Relaxed structures from a DFT study of these cases:
- a bilayer of H-WSTe (Te-W-S from the bottom) on H-WSTe (S-W-Te from the bottom) in AbA BcB stacking; sites lettered from the bottom, anions in capitals
- a bilayer of H-WSTe (Te-W-S from the bottom) on H-WSTe (S-W-Te from the bottom) midway between AbA BcB and AbA CaC stacking; sites lettered from the bottom, anions in capitals
- a bilayer of H-WSTe (Te-W-S from the bottom) on H-WSTe (S-W-Te from the bottom) in AbA AbA stacking; sites lettered from the bottom, anions in capitals
- a bilayer of H-WSTe (Te-W-S from the bottom) on H-WSTe (S-W-Te from the bottom) sliding from AbA BcB to AbA CaC stacking; sites lettered from the bottom, anions in capitals
- a bilayer of H-WSTe (Te-W-S from the bottom) on H-WSTe (S-W-Te from the bottom) with its upper layer shifted 1/6 of the cell's long diagonal from AbA AbA stacking; sites lettered from the bottom, anions in capitals
- a bilayer of H-WSTe (Te-W-S from the bottom) on H-WSTe (S-W-Te from the bottom) with its upper layer shifted 5/12 of the cell's long diagonal from AbA AbA stacking; sites lettered from the bottom, anions in capitals

They can include metastable forms, forms that only their symmetry keeps from distorting, and reference structures, such as a clean host or a free molecule. Many lattices were held, and may come from another functional.

A free-standing sheet (2 S, 2 Te and 2 W atoms), relaxed in r2SCAN+rVV10:
6
Lattice="2.9011 -1.675 0 2.9011 1.675 0 0 0 24" pbc="T T F"
S 0 0 6.491
W 1.934 0 7.969
Te 0 0 9.865
Te 0 0 14.135
W 1.934 0 16.031
S 0 0 17.509

A free-standing sheet (2 S, 2 Te and 2 W atoms), relaxed in r2SCAN+rVV10 with the layers' lateral shift held:
6
Lattice="2.9011 -1.675 0 2.9011 1.675 0 0 0 24" pbc="T T F"
S 0.003 0 6.61
W 1.935 0 8.087
Te 5.799 0 9.984
Te 0.97 0 14.016
W 2.901 0 15.913
S 0.964 0 17.39

A free-standing sheet (2 S, 2 Te and 2 W atoms), relaxed in r2SCAN+rVV10:
6
Lattice="2.9011 -1.675 0 2.9011 1.675 0 0 0 24" pbc="T T F"
S 0 0 6.76
W 1.934 0 8.237
Te 0 0 10.135
Te 1.934 0 13.866
W 3.868 0 15.762
S 1.934 0 17.24

A free-standing sheet (2 S, 2 Te and 2 W atoms), relaxed in r2SCAN+rVV10 with the layers' lateral shift held:
6
Lattice="2.9011 -1.675 0 2.9011 1.675 0 0 0 24" pbc="T T F"
S 5.801 0 6.732
W 1.934 0 8.209
Te 0.001 0 10.106
Te 2.416 0 13.894
W 4.352 0 15.791
S 2.419 0 17.268

A free-standing sheet (2 S, 2 Te and 2 W atoms), relaxed in r2SCAN+rVV10 with the layers' lateral shift held:
6
Lattice="2.9011 -1.675 0 2.9011 1.675 0 0 0 24" pbc="T T F"
S 0 0 6.711
W 1.934 0 8.189
Te 0 0 10.085
Te 2.901 0 13.915
W 4.835 0 15.811
S 2.901 0 17.289

A free-standing sheet (1 S, 1 Te and 1 W atoms), relaxed in r2SCAN+rVV10:
3
Lattice="2.9011 -1.675 0 2.9011 1.675 0 0 0 24" pbc="T T F"
S 0 0 10.314
W 1.934 0 11.791
Te 0 0 13.686

A free-standing sheet (1 S, 1 Te and 1 W atoms), relaxed in r2SCAN+rVV10:
3
Lattice="2.8808 -1.675 0 2.8808 1.675 0 0 0 18" pbc="T T F"
S 5.761 0 7.309
W 1.922 0 8.791
Te 5.761 0 10.691

A free-standing sheet (2 S, 2 Te and 2 W atoms), relaxed in rev-vdW-DF2:
6
Lattice="2.8981 -1.6732 0 2.8981 1.6732 0 0 0 25" pbc="T T F"
S 0 0 7.009
W 1.932 0 8.499
Te 0 0 10.416
Te 0 0 14.584
W 1.932 0 16.501
S 0 0 17.991

A free-standing sheet (2 S, 2 Te and 2 W atoms), relaxed in rev-vdW-DF2 with the layers' lateral shift held:
6
Lattice="2.8981 -1.6732 0 2.8981 1.6732 0 0 0 25" pbc="T T F"
S 0.003 0 7.125
W 1.933 0 8.614
Te 5.793 0 10.531
Te 0.969 0 14.469
W 2.898 0 16.386
S 0.964 0 17.875

A free-standing sheet (2 S, 2 Te and 2 W atoms), relaxed in rev-vdW-DF2:
6
Lattice="2.8981 -1.6732 0 2.8981 1.6732 0 0 0 25" pbc="T T F"
S 0 0 7.289
W 1.932 0 8.779
Te 0 0 10.697
Te 1.932 0 14.304
W 3.864 0 16.22
S 1.932 0 17.71

A free-standing sheet (2 S, 2 Te and 2 W atoms), relaxed in rev-vdW-DF2 with the layers' lateral shift held:
6
Lattice="2.8981 -1.6732 0 2.8981 1.6732 0 0 0 25" pbc="T T F"
S 5.795 0 7.259
W 1.932 0 8.749
Te 0.002 0 10.667
Te 2.414 0 14.334
W 4.347 0 16.251
S 2.416 0 17.741

A free-standing sheet (2 S, 2 Te and 2 W atoms), relaxed in rev-vdW-DF2 with the layers' lateral shift held:
6
Lattice="2.8981 -1.6732 0 2.8981 1.6732 0 0 0 25" pbc="T T F"
S 0 0 7.235
W 1.932 0 8.725
Te 0 0 10.642
Te 2.898 0 14.358
W 4.83 0 16.275
S 2.898 0 17.765

A free-standing sheet (1 S, 1 Te and 1 W atoms), relaxed in rev-vdW-DF2:
3
Lattice="2.8981 -1.6732 0 2.8981 1.6732 0 0 0 25" pbc="T T F"
S 0 0 10.798
W 1.932 0 12.288
Te 0 0 14.202

A free-standing sheet (1 S, 1 Te and 1 W atoms), relaxed in rev-vdW-DF2:
3
Lattice="2.8778 -1.6732 0 2.8778 1.6732 0 0 0 18" pbc="T T F"
S 5.755 0 7.294
W 1.92 0 8.788
Te 5.755 0 10.706

A free-standing sheet (2 S, 2 Te and 2 W atoms), relaxed in optB86b-vdW:
6
Lattice="2.8955 -1.6717 0 2.8955 1.6717 0 0 0 25" pbc="T T F"
S 0 0 7.006
W 1.93 0 8.497
Te 0 0 10.414
Te 0 0 14.586
W 1.93 0 16.503
S 0 0 17.994

A free-standing sheet (2 S, 2 Te and 2 W atoms), relaxed in optB86b-vdW with the layers' lateral shift held:
6
Lattice="2.8955 -1.6717 0 2.8955 1.6717 0 0 0 25" pbc="T T F"
S 0.003 0 7.122
W 1.931 0 8.612
Te 5.788 0 10.53
Te 0.968 0 14.47
W 2.895 0 16.388
S 0.963 0 17.878

A free-standing sheet (2 S, 2 Te and 2 W atoms), relaxed in optB86b-vdW:
6
Lattice="2.8955 -1.6717 0 2.8955 1.6717 0 0 0 25" pbc="T T F"
S 0 0 7.285
W 1.93 0 8.776
Te 0 0 10.695
Te 1.93 0 14.307
W 3.861 0 16.223
S 1.93 0 17.715

A free-standing sheet (2 S, 2 Te and 2 W atoms), relaxed in optB86b-vdW with the layers' lateral shift held:
6
Lattice="2.8955 -1.6717 0 2.8955 1.6717 0 0 0 25" pbc="T T F"
S 5.79 0 7.255
W 1.93 0 8.746
Te 0.002 0 10.664
Te 2.412 0 14.337
W 4.343 0 16.254
S 2.414 0 17.745

A free-standing sheet (2 S, 2 Te and 2 W atoms), relaxed in optB86b-vdW with the layers' lateral shift held:
6
Lattice="2.8955 -1.6717 0 2.8955 1.6717 0 0 0 25" pbc="T T F"
S 0 0 7.231
W 1.93 0 8.722
Te 0 0 10.639
Te 2.896 0 14.361
W 4.826 0 16.278
S 2.895 0 17.769

A free-standing sheet (1 S, 1 Te and 1 W atoms), relaxed in optB86b-vdW:
3
Lattice="2.8955 -1.6717 0 2.8955 1.6717 0 0 0 25" pbc="T T F"
S 0 0 10.797
W 1.93 0 12.288
Te 0 0 14.203

A free-standing sheet (1 S, 1 Te and 1 W atoms), relaxed in optB86b-vdW:
3
Lattice="2.8753 -1.6717 0 2.8753 1.6717 0 0 0 18" pbc="T T F"
S 5.749 0 7.293
W 1.919 0 8.788
Te 5.75 0 10.707

A free-standing sheet (2 S, 2 Te and 2 W atoms), relaxed in LDA:
6
Lattice="2.8576 -1.6499 0 2.8576 1.6499 0 0 0 24" pbc="T T F"
S 0 0 6.517
W 1.905 0 7.991
Te 0 0 9.893
Te 0 0 14.107
W 1.905 0 16.009
S 0 0 17.483

A free-standing sheet (2 S, 2 Te and 2 W atoms), relaxed in LDA with the layers' lateral shift held:
6
Lattice="2.8576 -1.6499 0 2.8576 1.6499 0 0 0 24" pbc="T T F"
S 0.002 0 6.655
W 1.905 0 8.129
Te 5.713 0 10.032
Te 0.955 0 13.968
W 2.857 0 15.871
S 0.951 0 17.345

A free-standing sheet (2 S, 2 Te and 2 W atoms), relaxed in LDA:
6
Lattice="2.8576 -1.6499 0 2.8576 1.6499 0 0 0 24" pbc="T T F"
S 0 0 6.858
W 1.905 0 8.332
Te 0 0 10.237
Te 1.905 0 13.765
W 3.81 0 15.667
S 1.905 0 17.142

A free-standing sheet (2 S, 2 Te and 2 W atoms), relaxed in LDA with the layers' lateral shift held:
6
Lattice="2.8576 -1.6499 0 2.8576 1.6499 0 0 0 24" pbc="T T F"
S 5.714 0 6.817
W 1.905 0 8.29
Te 0.002 0 10.195
Te 2.38 0 13.806
W 4.287 0 15.709
S 2.382 0 17.183

A free-standing sheet (2 S, 2 Te and 2 W atoms), relaxed in LDA with the layers' lateral shift held:
6
Lattice="2.8576 -1.6499 0 2.8576 1.6499 0 0 0 24" pbc="T T F"
S 0 0 6.788
W 1.905 0 8.262
Te 0 0 10.166
Te 2.858 0 13.834
W 4.763 0 15.738
S 2.857 0 17.212

A free-standing sheet (1 S, 1 Te and 1 W atoms), relaxed in LDA:
3
Lattice="2.8576 -1.6499 0 2.8576 1.6499 0 0 0 24" pbc="T T F"
S 0 0 10.313
W 1.905 0 11.787
Te 0 0 13.687

A free-standing sheet (1 S, 1 Te and 1 W atoms), relaxed in LDA:
3
Lattice="2.8376 -1.6499 0 2.8376 1.6499 0 0 0 18" pbc="T T F"
S 5.674 0 7.308
W 1.894 0 8.787
Te 5.674 0 10.692

A free-standing sheet (2 S, 2 Te and 2 W atoms), relaxed in r2SCAN+rVV10 with the layers' lateral shift held:
6
Lattice="2.9011 -1.675 0 2.9011 1.675 0 0 0 24" pbc="T T F"
S 2.901 1.672 6.667
W 1.934 0 8.144
Te 2.901 -1.672 10.041
Te 2.901 0.416 13.959
W 4.835 0.419 15.856
S 2.901 0.421 17.333
